Nb4 Ru5 Ta1 (space group P2/m) by PBEsol -> volume 15.5 Å³ per atom
Rh1 Ti5 (space group C2/m) by r2SCAN -> volume 16.2 Å³ per atom